{"formula": "Ag", "sg": "Im-3m", "xc": "MEAM (force field)", "E − E_fcc [meV/atom]": 82.04}